{"formula": "AuZn intermetallic", "sg": "No. 129", "case": "on the lattice of AuAl", "xc": "optB88-vdW", "electronic DOS in a window of about ±0.4 eV centered on the Fermi energy [states/eV per atom]": 0.343}
{"formula": "SnPt2S2Te3Se", "sg": "Cm", "xc": "rVV10", "electronic DOS in a window of about ±0.4 eV centered on the Fermi energy [states/eV per atom]": 0.299, "Hill shear modulus [GPa]": 24.51, "VRH Young's modulus [GPa]": 62.09, "maximum phonon frequency at Γ (simulation cell) [cm-1]": 268.4, "enthalpy of mixing ΔH_mix from the C2/m end members SnPt₂S₂Se₄ and SnPt₂S₂Te₄ [meV/atom]": 19.34, "Poisson's ratio (Voigt–Reuss–Hill average)": 0.266}
{"formula": "AuAgSn intermetallic", "sg": "No. 44", "xc": "GGA-PBEsol", "electronic DOS in a window of about ±0.4 eV centered on the Fermi energy [states/eV per atom]": 0.329, "maximum phonon frequency at Γ (simulation cell) [cm-1]": 163.9, "direction-averaged Drude plasma frequency [eV]": 6.813, "(ρλ)_avg over directions [10⁻¹⁶ Ω m²]": 11.40}
{"formula": "MnAu₇ intermetallic", "sg": "No. 139", "case": "on the lattice of MnPt7", "xc": "r2SCAN meta-GGA", "electronic DOS in a window of about ±0.4 eV centered on the Fermi energy [states/eV per atom]": 0.313, "maximum phonon frequency at Γ (simulation cell) [cm-1]": 217.9, "highest spin magnetic moment among all atomic sites [Bohr magnetons]": 4.316}
{"formula": "Ga₄As₃N", "sg": "No. 215", "xc": "MS-B86bl", "electronic DOS in a window of about ±0.4 eV centered on the Fermi energy [states/eV per atom]": 0.177, "enthalpy of mixing ΔH_mix from the F4̄3m end members GaAs and GaN [meV/atom]": 209.3}
{"formula": "yttrium nickel germanide YNi₄Ge", "sg": "No. 65", "xc": "r2SCAN meta-GGA", "electronic DOS in a window of about ±0.4 eV centered on the Fermi energy [states/eV per atom]": 0.648, "maximum phonon frequency at Γ (simulation cell) [cm-1]": 311.7}
{"formula": "La₂Lu₄CuAg intermetallic", "sg": "No. 107", "xc": "HSE06 hybrid DFT", "electronic DOS in a window of about ±0.4 eV centered on the Fermi energy [states/eV per atom]": 1.053, "Hill shear modulus [GPa]": 21.60, "VRH Young's modulus [GPa]": 55.92, "maximum phonon frequency at Γ (simulation cell) [cm-1]": 117.1, "Poisson's ratio (Voigt–Reuss–Hill average)": 0.294, "polycrystalline longitudinal sound velocity [km/s]": 2.982}
{"formula": "LaY2Al9", "sg": "R-3m", "xc": "HSE06 hybrid DFT", "electronic DOS in a window of about ±0.4 eV centered on the Fermi energy [states/eV per atom]": 0.410}
{"formula": "Co₃IrPt₈ intermetallic", "sg": "No. 12", "xc": "GGA-PBEsol", "electronic DOS in a window of about ±0.4 eV centered on the Fermi energy [states/eV per atom]": 1.172, "near-EF spin polarization [%]": -29.66, "Hill shear modulus [GPa]": 115.2, "VRH Young's modulus [GPa]": 303.1, "maximum phonon frequency at Γ (simulation cell) [cm-1]": 224.2, "highest spin magnetic moment among all atomic sites [Bohr magnetons]": 1.996}
{"formula": "GeSi₅C₅Sn", "sg": "No. 156", "xc": "PBEsol+D3(BJ)", "electronic DOS in a window of about ±0.4 eV centered on the Fermi energy [states/eV per atom]": 0.114}
{"formula": "Ca₂Co₂AgAuGe₄", "sg": "No. 21", "xc": "MS1", "remark": "not the ground state", "electronic DOS in a window of about ±0.4 eV centered on the Fermi energy [states/eV per atom]": 0.381, "near-EF spin polarization [%]": -1.44, "highest spin magnetic moment among all atomic sites [Bohr magnetons]": 1.633}
{"formula": "ordered LuSi₀.₂₅Ge₀.₇₅S", "sg": "No. 121", "xc": "GGA-PBEsol", "electronic DOS in a window of about ±0.4 eV centered on the Fermi energy [states/eV per atom]": 0.308, "Hill shear modulus [GPa]": 61.54, "VRH Young's modulus [GPa]": 151.5, "maximum phonon frequency at Γ (simulation cell) [cm-1]": 315.3, "enthalpy of mixing ΔH_mix from the P4/nmm end members LuGeS and LuSiS [meV/atom]": 2.633, "Poisson's ratio (Voigt–Reuss–Hill average)": 0.231}